hexagonal YInO3 (space group P63cm, No. 185)
functional: r2SCAN+rVV10
modulus of elasticity in shear: 64 GPa
modulus of elasticity in tension: 170 GPa

SiSe (space group Pnma, No. 62)
functional: r2SCAN+D4
modulus of elasticity in shear: 18 GPa
modulus of elasticity in tension: 44 GPa

ZnAlON (space group Pmc21)
functional: DFT-r2SCAN
modulus of elasticity in shear: 79 GPa
modulus of elasticity in tension: 206 GPa

BeO (space group F-43m, No. 216)
functional: DFT-r2SCAN
modulus of elasticity in shear: 166 GPa
modulus of elasticity in tension: 399 GPa
lab value: BeO (P63mc): shear modulus 162 GPa, Young's modulus 345 GPa (ceramic, 99.5% pure)

Mn2As (space group P4/nmm, No. 129)
functional: DFT-r2SCAN
modulus of elasticity in shear: 32 GPa
modulus of elasticity in tension: 84 GPa

Na2HgGeTe4 (space group I-42m, No. 121)
functional: DFT-r2SCAN
modulus of elasticity in shear: 7 GPa
modulus of elasticity in tension: 19 GPa

LiBeAs (space group P4/nmm, No. 129)
functional: r2SCAN+rVV10
modulus of elasticity in shear: 39 GPa
modulus of elasticity in tension: 95 GPa

Ti5CuBi3 (space group P63/mcm, No. 193)
functional: DFT-r2SCAN
modulus of elasticity in shear: 63 GPa
modulus of elasticity in tension: 158 GPa